NiAs-type CrTe
functional: r2SCAN
combined compliance S11 + S12 (0 K): 9.75 1/TPa
S13 at 0 K: -4.69 1/TPa
S33 at 0 K: 14.9 1/TPa